Calculations on the reaction O-AlMe(OiPr)* + O3 → O-AlMe(OCMe2-OOOH)* (oxidant's insertion; following O-H* + AlMe2(OiPr) → O-AlMe(OiPr)* + CH4; the grafted Al is bonded to one O and one OH of the surface) on hydroxylated α-Al2O3(0001), with 15.3 bridging OH per nm² (1.37 nm² cell) with r2SCAN+rVV10 yield a Bader partial charge of the reacting carbon atom at the transition state of 0.62 e and a Bader partial charge of the reacting hydrogen atom at the transition state of 0.17 e.